Calculated properties

Within r2SCAN-L, CsKMgPb [Amm2] is found to have an E_f of -0.2 eV atom⁻¹. Within SOGGA, Ba2Ca2Cd2AsPBi2 [Cm] is found to have an E_f of -0.8 eV atom⁻¹. TiNbSi₂As₂ [P4mm] was studied in DFT-PBEsol, where its E_f equals -0.7 eV atom⁻¹. Within DFT-PBEsol, TiCuPd [P6/mmm] is found to have an E_f of -0.2 eV atom⁻¹. Within DFT (LDA), Fe2Si [P-3m1] (spins ferromagnetic) is found to have an E_f of -0.5 eV atom⁻¹. In the lab, Fe2Si (phase not stated) shows a formation enthalpy of -77.9 kJ/mol, or -0.269 eV/atom. Within mBEEF, WRh3 [Pm-3m] is found to have an E_f of -0.3 eV atom⁻¹. Within SCAN+rVV10, SnW₃S₇Te [P3m1] is found to have an E_f of -0.5 eV atom⁻¹. CePt₂Al₃ [P6/mmm] was studied in DFT (LDA), where its E_f equals -0.9 eV atom⁻¹. YLu₂Au₃ [P4/mmm] was studied in PET-OMAD-S (machine-learned potential), where its E_f equals -0.9 eV atom⁻¹. ZrVMoGa4 [I-4m2] was studied in DFT (LDA) (remark: doubtful: it includes the strain energy of another functional's geometry), where its E_f equals -0.4 eV atom⁻¹. Within optPBE-vdW, SrCa₂Te₃ [C2/m] (ordered, space group C2/m) is found to have an E_f of -1.8 eV atom⁻¹. Fe₄Ni₂InGa [P-4m2] was studied in MACE-MPA-0 (machine-learned potential), where its E_f equals 0.0 eV atom⁻¹. Within LAK, K₂AcBiSe₄ [P2/m] (remark: doubtful: it includes the strain energy of another functional's geometry) is found to have an E_f of -1.5 eV atom⁻¹. AlGaN₂ [P3m1] was studied in DFT (LDA), where its E_f equals -1.2 eV atom⁻¹. Within rev-vdW-DF2, PtRe₂Se₂Te₄ [P-6m2] is found to have an E_f of 0.2 eV atom⁻¹. Within DFT (LDA), CrPt₂In [P4/mmm] (remark: doubtful: it includes the strain energy of another functional's geometry) is found to have an E_f of -0.1 eV atom⁻¹. Pb3ZnSTe3 [R3m] was studied in DFT-HSE06, where its E_f equals -0.4 eV atom⁻¹. HfIrSi [Pnma] was studied in WC (remark: doubtful: it includes the strain energy of another functional's geometry), where its E_f equals -1.1 eV atom⁻¹. Within DFT-PBEsol, GaSeO [P1] is found to have an E_f of -1.0 eV atom⁻¹. Within DFT (LDA), langasite-type Sr₃Al₃Si₂NbO₁₄ (remark: doubtful: it includes the strain energy of another functional's geometry) is found to have an E_f of -3.3 eV atom⁻¹. Within DFT (LDA), C₇H₆Bi₂ [P2₁] (remark: doubtful: it includes the strain energy of another functional's geometry) is found to have an E_f of 0.2 eV atom⁻¹. LaPd₆Sb [P4/mmm] was studied in MACE-MPA-0 (machine-learned potential), where its E_f equals -0.6 eV atom⁻¹. ZrCoNi₆ [P4/mmm] was studied in DFT-PBEsol, where its E_f equals -0.2 eV atom⁻¹. Pb₅Hg₂Se₂Te₅ [R3m] was studied in MACE-MPA-0 (machine-learned potential), where its E_f equals -0.3 eV atom⁻¹.